Calculated properties

We ran r2SCAN on HSE06 geometries on the Zr-O pair (Zr_Hf–O_i) in orthorhombic hafnium(IV) oxide (HfO2) (No. 29) (charge -1, spin 1/2, about C1 symmetry, nucleus: Zr with 8 O at 2.05 to 2.32 Å, part of the defect, 4.3 Å from the atom with the most spin) (remark: this charge is never the stable one; the isotropic part is numerically unsure by about 3 MHz; the electron may be partly the host's own; the isotropic part lacks core polarization; in a test radical the isotropic part was over 25% off the all-electron value) and found that its ⁹¹Zr isotropic hyperfine coupling constant is -8.54 MHz.
We ran PBEsol + Kubo-Greenwood on Mo48Si12O40 in amorphous form (melt-quenched, static structure) (remark: the same calculation in r2SCAN missed its lab check on glasses; the true value may be far higher, owing to localization; its elements have begun to separate, so it may depend on the cell's size; a learned potential made the glass) and found that its electrical resistivity in the T → 0 limit is 405 μΩ cm.
When the etch step *RuO2 + *F → RuO2F(g) (the Ru is an adatom, and takes F from the terrace) on Ru(10-10) with 1.1 F per nm² on its terrace (0.92 nm² cell) is calculated with r2SCAN+rVV10 (remark: its electronic state is in doubt; r2SCAN+rVV10's magnetism here may be an artefact), the Bader charge on the reacting F atom in the transition state is -0.63 e.
When a surface O atom (bonded to 2 Si, and to S of the adsorbate; 2.7 Å below the adsorbate-free surface's top heavy atom) beside adsorbed atomic S on (101) face of alpha-cristobalite SiO2 with 2.4 O-bound trimethylsilyl groups and 2.4 OH groups per square nanometre (adsorbed at an areal density of 0.61/nm²) is calculated with r2SCAN ΔSCF on r2SCAN+rVV10 geometries (remark: its lab check passed, but had no case like this; one of several forms of this termination; at best metastable, as a reacted form is lower), the BE(O 1s) relative to E_vac of the surface prior to adsorption (single-line experimental calibration) is 538.85 eV, the ΔBE(O 1s) vs. the substrate peak is 1.58 eV, the O 1s initial-state shift vs. the substrate line is 2.33 eV and the final-state component of the O 1s CLS (referenced to the substrate line) is -0.75 eV.
We ran TASK on substitutional N on an O site with added H near the amorphous HfO2/amorphous In2O3 interface (5.5 Å from interface 1 on the amorphous In2O3 side) (remark: one site in one model; shallow levels aren't counted; the passivant doesn't stay bonded at the defect; includes a wider rearrangement of the stack; a more oxidized form may be more stable; its depth differs with its charge) and found that its most stable defect charge state with the Fermi energy at the amorphous In2O3 valence-band edge is 6 e and its equilibrium defect charge in the n-type limit, EF = EC of amorphous In2O3 is 0.00 e.
When the reaction Mo(PhEt)2* + O* → Mo(cyclo[C(CHCH3)CHCHCHCHCH])(PhEt)* + OH* on Mo(111) (PhEt: ethylbenzene) is calculated with rev-vdW-DF2 (remark: this method puts whole depositions too far uphill; an adsorbate's ring lies on the surface, and has nearly left its metal), the ΔE_rxn (species adsorbed separately) is -2.72 eV.
When Co_i in amorphous La2Hf2O7 (charge state +2, averaged over the lowest-energy site in each cell) is calculated with DFT-r2SCAN (remark: a learned potential made the glass), the net Bader charge of Co is 1.24 e and the net magnetic moment (spin) is 3 Bohr magnetons.
When the fourth transition state in the aqueous cleavage of the Si-N bond of SiF2-NH in the ring SiF2NH(SiH2NH)3 (a cluster model of silicon nitride) by water (helped by H3PO4) (3 further explicit waters, etchant at 1 mol/L, associative path; at this point: H transfer) is calculated with B3LYP-D4/C-PCM, the Si-N bond distance (bond to the leaving group) is 1.948 angstrom and the magnitude of the unstable-mode frequency is 226 cm⁻¹.
We ran r2SCAN+rVV10 on a free-standing (101) film of 6 cation layers cut from tetragonal (P42/nmc) Hf0.5Zr0.5O2 (indexed on a 3.6 × 3.6 × 5.2 Å cell, Hf and Zr in alternate planes, 1×2 cell, bare, doped with 2 Y for Hf and 1 O vacancy per 90 Å² cell, dopants in the middle layers) (remark: not checked against measurements; the k-mesh can miss a band edge) and found that its ionisation energy at the face with the higher vacuum level before doping is 7.18 eV, its IP (face with the lower vacuum level prior to doping) is 7.09 eV, its electron affinity of the surface that had the higher vacuum level before doping is 2.87 eV, its EA on the side with the lower vacuum level before dopant incorporation is 2.78 eV and its calculated energy gap (counting any surface states) is 4.31 eV.
When an O atom (neighbours Zn at 2.05 Å (which has 4 O), In at 2.08 Å (4 O), In at 2.10 Å (6 O), In at 2.17 Å (5 O); 2.25 Å from the defect) at an O vacancy (charge +2; the missing O was bonded to 1 In and 3 Zn; nearest metals Zn at 1.9 Å, Zn at 2.4 Å, Zn at 2.4 Å, In at 2.6 Å and Zn at 3.1 Å) in amorphous In-Ga-Zn oxide (In:Ga:Zn = 2:1:2) is calculated with LAK with a full core hole on r2SCAN geometries (remark: such values missed their lab check; a learned potential made the glass), the shift in the O K-edge absorption threshold with respect to the same atom without the defect is 0.40 eV and the ΔE_centroid (O K-edge XAS, relative to the same atom without the defect) is -0.17 eV.
We ran r2SCAN+rVV10//rev-vdW-DF2 on the reaction SiH3CH3* → SiH2CH3* + H* on Ni/Si-terminated NiSi(111) precovered with 1.9 (Cp) per nm² (surface cell area 1.54 nm²) (remark: the same calculation in rev-vdW-DF2 missed its lab check on clean surfaces' barriers; an adsorbed state may be short-lived) and found that its forward activation barrier from the adsorbed reactant is 0.10 eV.
When randomly placed Ar atoms on Ir sites in Ir (Fm-3m) (2.9 per 100 lattice sites) is calculated with DFT-PBEsol, the density of states at the Fermi level is 0.92 states/(eV atom).
We ran ωB97X-D3(BJ) on the ligand redistribution Ti(CH3)3Cl(g) + Al(CH3)3(g) → Ti(CH3)4(g) + Al(CH3)2Cl(g) and found that its ΔSr(T = 298 K, P = 1 bar) is -3.2 J/(mol K) and its vibrational zero-point term in ΔrH is -2.8 kJ mol⁻¹.
We ran r2SCAN on HSE06 geometries on the Ti-Y pair (Ti_Hf–Y_Hf) in zircon-type hafnium(IV) silicate (charge 0, spin 1/2, about C1 symmetry, nucleus: O with 1 Si at 1.67 Å, 1 Ti at 2.04 Å and 1 Hf at 2.69 Å, 2.21 Å from the atom with the most spin) (remark: in a test radical the isotropic part was over 25% off the all-electron value) and found that its isotropic ¹⁷O HFCC is -79.0 MHz and its ¹⁷O anisotropic HFCC A_aniso (A∥ = A_iso + 2A_aniso) is -64.7 MHz.
When an O atom (neighbours Ga at 1.80 Å (which has 4 O), In at 2.02 Å (6 O), In at 2.22 Å (7 O)) in a-InGaO (In:Ga = 1:2) (defect-free quenched configuration #7) is calculated with r2SCAN ΔSCF (remark: not checked against measurements; a learned potential made the glass), the O 1s core-level binding energy shift relative to the O average in the defect-free film is -0.72 eV.
We ran harmonic transition-state theory on RPBE//rev-vdW-DF2 on the reaction Mo(PF3)* → Mo* + PF3* on Mo/Si-terminated tetragonal MoSi2(110) (remark: a ligand is bound by another atom than usual; the saddle has no imaginary mode on a rigid slab) and found that its log10(kf/s⁻¹) at 200 °C is 11.8, its log10(kf/s⁻¹) at 300 °C is 11.9 and its log10(kf/s⁻¹) at 400 °C is 12.0.
We ran LC-ωPBE-D3(BJ)/SMD//B3LYP-D4 with no outer waters on the aqueous conversion of [Sr(NO3)(OH)(H2O)6] (distorted dodecahedral, singlet, ligand bound by 1 O) to [Sr(NO3)(OH)(H2O)5] (capped trigonal prismatic, singlet, ligand bound by 1 O) (balanced by liquid water; ligand, in any protonation state: nitrate) (remark: not checked against measurements) and found that its standard free energy change ΔG° at 25 °C is -18.9 kJ mol⁻¹.
We ran ωB97M-V/SMD//B3LYP-D4 on the first transition state in the aqueous oxidation of the Si-H bond of Si(OH)-H on an edge of a ten-atom cage cut from silicon and capped with H, as on a (100) face (a cluster model of silicon) by H2O2 with HF (3 further explicit waters, etchant at 1 mol/L, its parts already together, multistep oxidation; at this point: Si-O forms and 2 H transfers) and found that its WBI of the Si–H bond to the leaving group is 0.89, its IAO atomic charge at the Si centre is 0.74 e, its partial charge on the leaving hydrogen from intrinsic atomic orbital analysis is -0.17 e and its Wiberg bond order (WBO) of the forming silicon–oxygen bond is 0.42.
When the band of the antisymmetric N-C stretch of CH3 bonded to N (2 modes per cell) at the reacting site after the step N-H* + Hf(NMe2)4 → N-Hf(NMe2)3* + HNMe2 on β-Si3N4(0001) with 6.0 NH2 and 6.0 NH per nm² (1.5 nm² cell) is calculated with rev-vdW-DF2 (remark: the product may have lower forms), the average interatomic distance in the bonds that stretch is 1.451 angstrom.
We ran r2SCAN+rVV10 on the reaction La-O + H2 → La-H + H-O of one molecule with one La-O bond in amorphous La2O3 (at one 2.41 Å bond picked as typical, with the attacked La bonded to 7 O, and the leaving O to 3 La at angles of 104° and 122° to the bond) (remark: a learned potential made the glass; other bonds change too; includes a lasting rearrangement of the glass) and found that its zero-point energy correction to the pre-reaction complex energy (relative to the free gas and the empty glass) is 0.18 eV.
When the La-vacancy pair (La_Hf–Vac_O) in hafnium zirconate (HfZrO4) (No. 7) (polar orthorhombic phase, Hf and Zr in alternate (001) planes, charge -2, spin 1/2, on the O site with 2 Hf and 1 Zr at a mean 2.11 Å, about C1 symmetry, nucleus: Zr with 7 O at 2.00 to 2.29 Å, with the most spin) is calculated with DD-PBE0 on HSE06 geometries (remark: hardly checked against measurements for such a metal; the orbital term is left out, and may be large; the isotropic part lacks core polarization), the ⁹¹Zr dipolar hyperfine term T (A∥ = a_iso + 2T) is -10.4 MHz.
When the N-Cu pair (N_O–Cu_i) in alpha-aluminum(III) oxide (No. 167) (charge +1, C1 symmetry, atom: the defect's N, with 4 Al and 1 Cu as neighbours) is calculated with DFT-r2SCAN, the largest principal self-force constant with all other atoms frozen is 28.3 eV/Å², the self-force constant along the middle principal axis with the rest of the lattice frozen is 25.3 eV/Å² and the on-site force constant along the softest direction (all other atoms fixed) is 18.1 eV/Å².
We ran r2SCAN + one-dimensional multiphonon theory with HSE06 coupling on the Si-vacancy pair (Si_Al–Vac_N) in aluminium nitride (AlN) (N↑ − N↓ equivalent to 0 μB at q = +2 and 1 μB at q = +1) (remark: the pair isn't bound at some charges; from an extrapolated curve; other routes probably dominate; such values missed their lab check badly, and real capture can be far faster) and found that its electron-capture cross section of the +2 charge state at 300 K, direct multiphonon process is 5.2e-19 cm².
When gaseous PF5 (name: phosphorus pentafluoride) is calculated with G0W0@ωB97X-D3(BJ)//ωB97X-D3(BJ), the binding energy of occupied level 7 counted down from the HOMO, degenerate levels counted once is 19.2 eV.